At the PBE+D3 level, monoclinic GaAl2N3 [#8] (Cm configuration, 39% heteroatomic pairs) (remark: doubtful: it includes the strain energy of another functional's geometry) shows an energy per atom referenced to the Cm-ordered phase with 44% unlike pairs of -0.877 meV/atom.